## intermetallic CaLa6Zn5 (space group Cmmm, #65)
DFT-r2SCAN results
minimum La–Zn interatomic distance: 3.16 Å
minimum Ca–La interatomic distance: 3.43 Å

## intermetallic CaLaPtCu (space group F-43m, #216)
DFT-r2SCAN results
minimum Ca–Cu interatomic distance: 3.09 Å
minimum Ca–Pt interatomic distance: 3.09 Å
minimum La–Pt interatomic distance: 3.09 Å

## Sr2RuRhGe2 (space group P-4m2)
DFT-r2SCAN results
minimum Rh–Ge interatomic distance: 2.49 Å
minimum Ru–Ge interatomic distance: 2.49 Å
minimum Sr–Ru interatomic distance: 3.19 Å

## intermetallic TiMnGa (space group P6_3/mmc, #194)
DFT-r2SCAN results
minimum Mn–Ga interatomic distance: 2.52 Å
distance between nearest titanium atoms: 2.74 Å